Simulation summary

Compound; Symmetry; Case; Functional; Remark; Defect formation energy [eV]
Ga3AlGeO8; Cm; neutral H interstitial, 26-atom cell, from the pure elements; MACE-MPA-0 (machine-learned potential); -; -0.07
ScVSi2; Pmn21; neutral V-on-Si antisite (next to 4 Sc, 2 Si and 3 V), 32-atom cell, from the pure elements; MACE-MPA-0 (machine-learned potential); -; 1.58
NbTaHfC3; P3m1, trigonal; neutral C vacancy (V(C)) (next to 3 Hf and 3 Ta), 24-atom cell, from the pure elements; LDA; doubtful: it includes the strain energy of another functional's geometry; 1.40
LaSbTe; P4/nmm, tetragonal; neutral Sb vacancy (V(Sb)), 24-atom cell, from the pure elements; LDA; doubtful: it includes the strain energy of another functional's geometry; 1.65
CaCN2; R-3m, rhombohedral; neutral Cu at an interstitial site (Cu(i)), 52-atom cell, from the pure elements; LDA; -; 3.43
ordered Hf0.25Zr0.75O2; I-42m, tetragonal; neutral O vacancy (V(O)) (next to 2 Zr), 24-atom cell, from the pure elements; PBE; -; 5.81
TaNb3O8; Cmmm; neutral Nb vacancy (site 1 of 2), 24-atom cell, from the pure elements; PBEsol; -; 1.65
ordered MoS0.25Se1.75; P3m1, trigonal; neutral Se vacancy (V(Se)) (site 6 of 7), 36-atom cell, from the pure elements; r2SCAN+D3(BJ); -; 3.11
PbSi3C3Sn; -; neutral Sn-on-Pb antisite (Sn(Pb)) in a sheet, 32-atom cell, from the pure elements; PBEsol; -; -0.28
ordered TiSi0.5Ge0.5; Pmmm, orthorhombic; neutral Ti vacancy (V(Ti)) (site 1 of 2), 32-atom cell, from the pure elements; PET-OMat-S (machine-learned potential); -; 1.88
ordered Sn1.5Ge1.5N4; Pm, monoclinic; neutral Ge vacancy (V(Ge)) (site 1 of 3), 28-atom cell, from the pure elements; PBE; doubtful: it includes the strain energy of another functional's geometry; 8.11
ordered Sn0.5Ge0.5; P3m1, trigonal; neutral Sn vacancy (V(Sn)) (site 1 of 4), 32-atom cell, Ge-rich; PBEsol; doubtful: it includes the strain energy of another functional's geometry; 1.77
epsilon-FeSi; P213, cubic; neutral Fe vacancy (V(Fe)), 32-atom cell, Fe-rich; PBEsol; -; 1.45
NiLiP2O7; C2, monoclinic; neutral P vacancy (V(P)), 33-atom cell, from the pure elements; r2SCAN; -; 10.83
SnSi5C6; R3, rhombohedral; neutral Si vacancy (V(Si)) (site 3 of 3), 24-atom cell, from the pure elements; PBE+D3; doubtful: it includes the strain energy of another functional's geometry; 7.72
ordered WS0.5Se1.5; P3m1, trigonal; neutral O at an interstitial site (O(i)), 24-atom cell, from the pure elements; PBE; doubtful: it includes the strain energy of another functional's geometry; 0.23
Cd2SnS3; P-3m1; neutral S vacancy (next to 3 Cd and 3 Sn), 24-atom cell, from the pure elements; r2SCAN; -; 2.48
HfZrO4; Pmmn; neutral Zr-on-Hf antisite, 48-atom cell, from the pure elements; PBE; doubtful; 0.07
ordered Ge0.5Si0.5C; P3m1, trigonal; neutral C vacancy (V(C)) (next to 4 Ge), 32-atom cell, from the pure elements; MACE-MPA-0 (machine-learned potential); -; 1.34
Sn5SiGe6; P31m, trigonal; neutral Ge vacancy (V(Ge)) (site 3 of 3), 36-atom cell, from the pure elements; PET-OMat-S (machine-learned potential); -; 2.01
ordered MgS0.875Se0.125; P3m1, trigonal; neutral Mg vacancy (V(Mg)) (site 4 of 8), 48-atom cell, from the pure elements; PBE; -; 6.05
ordered KO3Br0.5Cl0.5; R3m, rhombohedral; neutral Cl vacancy (V(Cl)), 70-atom cell, from the pure elements; LDA; doubtful: it includes the strain energy of another functional's geometry; 2.03
ordered Hf0.5Ti0.5GeTe4; Cm, monoclinic; neutral Te vacancy (V(Te)) (site 1 of 8), 36-atom cell, from the pure elements; vdW-DF-C09; doubtful: it includes the strain energy of another functional's geometry; 2.22
Mo2SBr2; Cmcm, orthorhombic; neutral S vacancy (V(S)) (4-fold site), 30-atom cell, from the pure elements; rVV10; -; 3.08
ordered Al0.75In0.25P; P-43m, cubic; neutral In-on-P antisite (In(P)), 32-atom cell, from the pure elements; PET-OMat-S (machine-learned potential); -; 3.54
InBF4; Pnma, orthorhombic; neutral F vacancy (V(F)) (site 2 of 3), 24-atom cell, from the pure elements; r2SCAN; -; 6.06
cubic ScN; -; neutral H at an interstitial site (H(i)), 32-atom cell, Sc-rich; LDA; doubtful: it includes the strain energy of another functional's geometry; 0.40
CuO; P42/mmc, tetragonal; neutral H at an interstitial site (H(i)), 32-atom cell, O-rich; PBEsol; -; 0.21
NaGaO2; R-3m; neutral H interstitial, 28-atom cell, from the pure elements; LDA; doubtful: it includes the strain energy of another functional's geometry; 2.42
PtSnS2Se2; Pm, monoclinic; neutral Pt-on-Se antisite (Pt(Se)) (next to 2 Pt and 1 Sn), 24-atom cell, from the pure elements; r2SCAN+rVV10; -; 1.53
HfZr3CN3; Pmmm; neutral Hf-on-Zr antisite (site 1 of 2), 32-atom cell, from the pure elements; r2SCAN; -; -0.02
MgGeFe4O8; F-43m, cubic; neutral O vacancy (V(O)) (next to 1 Ge), 28-atom cell, from the pure elements; WC; doubtful: it includes the strain energy of another functional's geometry; 3.18